First-principles data

Crystal; Symmetry; Case; Method; Remark; Result
Hf2Zr2TaS10; P-3m1, #164; neutral V_S defect (site 5 of 5), pure-element reservoirs, 45-atom supercell; LDA; doubtful: it includes the strain energy of another functional's geometry; defect formation energy 4.0 eV
Ga6PAs5; Pmm2, #25; -; AM05; -; "computed widest band gap in the vicinity of the Fermi level 0.648 eV; computed energy gap between occupied and unoccupied states 0.648 eV"
Zr4Ni7PdSb4; Cmc2_1, #36; far configuration; HSE06; -; density of states within about 0.4 eV of the Fermi energy 0.433 states/eV per atom
bismuth orthosilicate; I-43d, #220; Sb_Bi defect, site fraction 1/8; SevenNet-0 (machine-learned potential); -; ΔE_sub 0.0 eV
pseudobrookite-type iron dititanate; -; neutral V_Fe defect, calculated in a cell of 48 atoms; r²SCAN; -; "mean outward NN displacement Δr around the defect 0.100 Å; max. displacement of host atoms 0.162 Å"
(101)-oriented thorium nitride chloride surface; P4/nmm, #129; 10.5 Å thick film; HSE12+SOC; -; computed Eg (direct) 4.413 eV
MgLaSi2; I4_1/amd, #141; -; mBEEF; -; density of states within about 0.4 eV of the Fermi energy 0.245 states/eV per atom
W2Se3Te; -; S_Se defect (site 1 of 3) in a sheet, 5.56% S doping; PBEsol; doubtful; work function 5.0 eV
Fe4CoAl2; R-3m, #166; Pb_Al defect, site fraction 1/8; PBEsol; -; "lattice parameter along the a axis 4.009 Å; cell length c 17.53 Å; mean dopant–neighbour distance over the 14 closest atoms 2.716 Å; ΔV/V (per-atom volumes) 3.767 %"
(010)-oriented Co4Ni surface; Immm, #71; 3.5 Å thick film; r²SCAN; doubtful: it includes the strain energy of another functional's geometry; γ_surf 2.4 J/m^2
NaCl-type cadmium selenide; -; Y_Cd defect, site fraction 1/16; PBEsol; -; density of states within about 0.4 eV of the Fermi energy 0.068 states/eV per atom
ZrTi3V2Si6; Pm, #6; neutral N_i defect, calculated in a cell of 24 atoms; HSE06; -; density of states within about 0.4 eV of the Fermi energy 0.451 states/eV per atom
MgZr4Zn; P4/mmm, #123; -; SCAN+rVV10; -; density of states within about 0.2 eV of the Fermi energy 0.995 states/eV per atom
HfTaC2; P3m1, #156; Nb_Hf defect (site 1 of 3), site fraction 1/9; mBEEF; -; density of states within about 0.4 eV of the Fermi energy 0.253 states/eV per atom
NpPd2Si2; I4/mmm; -; PBEsol+SOC; not the ground state; magnetization M 0.6 Bohr magnetons per atom
RaWF6; R-3m, #166; -; r2SCAN+SOC; doubtful: it relaxed to a cell whose proportions differ from the given one's by over 8%; density of states within about 0.2 eV of the Fermi energy 1.386 states/eV per atom
(101)-oriented tetragonal calcium chloride surface; -; 13.9 Å thick film; PET-OMAD-S (machine-learned potential); doubtful: the cells may differ in a second way, such as a distortion that only some of them made, so their differences needn't come from the stated change; γ_surf 0.3 J/m^2
Ti2Cr2C3N; R-3m, #166; neutral Ti_Cr defect, pure-element reservoirs, 32-atom supercell; HSE06; doubtful: it includes the strain energy of another functional's geometry; defect formation energy -4.0 eV
Zr2Pd9Ge; P4/mmm, #123; Nb_Zr defect, site fraction 1/4; HSE12s; doubtful: the average over energy may be far from the value at the Fermi level itself, and can even change the other way; density of states within about 0.4 eV of the Fermi energy 0.297 states/eV per atom
Sr4GaSi3; Pmm2, #25; As_Si defect (site 1 of 3), site fraction 1/12; HSE06; doubtful: it includes the strain energy of another functional's geometry; ΔE_sub -0.8 eV
kesterite CZTS; -; Ni_Sn defect, site fraction 1/5; HSE06; -; "computed widest band gap in the vicinity of the Fermi level 0.571 eV; computed energy gap between occupied and unoccupied states 0.000 eV; total spin moment ms of the cell 2 Bohr magnetons; maximum site-projected spin moment 1.581 Bohr magnetons"
MgYScAl; F-43m; -; PET-OMAD-S (machine-learned potential); -; softest optical mode frequency at q = 0 (negative if unstable) 179.1 cm^-1
ZnGa2SnN4; Pmm2; neutral N vacancy (next to 2 Ga and 2 Zn), 32-atom cell; HSE06; -; "computed widest band gap in the vicinity of the Fermi level 2.022 eV; computed energy gap between occupied and unoccupied states 0.000 eV"
MgPt5Zn4; P4/mmm, #123; -; SevenNet-0 (machine-learned potential); -; "elastic modulus C44 50.56 GPa; Poisson's ratio (Hill) 0.415; longitudinal sound speed in the polycrystalline material 3.854 km/s; transverse sound velocity vt of the polycrystalline aggregate 1.472 km/s; θD from elastic constants 201.7 K"